Computed values

crystal	space group	system	method	result
LiAlW$_{2}$N$_{4}$	Pnnm, No. 58	carriers: holes	HSE06	smallest principal hole effective mass (HSE06) 0.30 m₀; largest eigenvalue of the HSE06 hole effective mass tensor 0.97 m₀; assured valence-band density of states effective mass at the HSE06 level 0.44 m₀; HSE06 hole complexity factor 1.2; assured HSE06 complexity factor for holes 1.2; minimum same-k energy spacing between the topmost valence band and the next near the valence band maximum in HSE06 0.91 eV
Si$_{16}$BC$_{14}$N	Pmm2, No. 25	carriers: holes	HSE06	smallest principal hole effective mass (HSE06) 0.25 m₀; assured valence-band density of states effective mass at the HSE06 level 1.51 m₀; HSE06 hole complexity factor 6.9; assured HSE06 complexity factor for holes 4.1; minimum same-k energy spacing between the topmost valence band and the next near the valence band maximum in HSE06 0.38 eV
LiMg$_{2}$Sc$_{2}$AsS$_{4}$	C2/m, No. 12	carriers: holes	HSE06	smallest principal hole effective mass (HSE06) 0.19 m₀; largest eigenvalue of the HSE06 hole effective mass tensor 5.19 m₀; assured valence-band density of states effective mass at the HSE06 level 0.86 m₀; HSE06 hole complexity factor 2.7; assured HSE06 complexity factor for holes 2.7; minimum same-k energy spacing between the topmost valence band and the next near the valence band maximum in HSE06 0.91 eV
CdGaAsS	Pmm2, No. 25	carriers: holes	HSE06	smallest principal hole effective mass (HSE06) 0.11 m₀; assured valence-band density of states effective mass at the HSE06 level 0.71 m₀; HSE06 hole complexity factor 4.3; assured HSE06 complexity factor for holes 4.3; minimum same-k energy spacing between the topmost valence band and the next near the valence band maximum in HSE06 0.22 eV
Lu$_{4}$C$_{3}$	I-43d, No. 220	carriers: holes	HSE06	smallest principal hole effective mass (HSE06) 0.29 m₀; largest eigenvalue of the HSE06 hole effective mass tensor 0.29 m₀; assured valence-band density of states effective mass at the HSE06 level 0.43 m₀; HSE06 hole complexity factor 1.8; assured HSE06 complexity factor for holes 1.8; minimum same-k energy spacing between the topmost valence band and the next near the valence band maximum in HSE06 0.00 eV
Ge$_{3}$SiS$_{8}$	C2, No. 5	carriers: holes	HSE06	smallest principal hole effective mass (HSE06) 0.74 m₀; assured valence-band density of states effective mass at the HSE06 level 1.73 m₀; HSE06 hole complexity factor 1.9; assured HSE06 complexity factor for holes 1.9; minimum same-k energy spacing between the topmost valence band and the next near the valence band maximum in HSE06 0.10 eV